DFT-r2SCAN gives LiAu5O8 (lithium gold oxide) (space group P-4m2) a magnetic moment of 0.00 μB per atom.

r2SCAN+rVV10 gives LaNiGa2 intermetallic (space group Cmcm) a volume of 19.5 Å³ per atom.

DFT-r2SCAN predicts that CaMg2TeO6 (space group P-1) has a magnetic moment of 0.00 μB per atom.

r2SCAN+rVV10 gives AgCu3S5 (space group R3m) a formation energy of -0.07 eV per atom.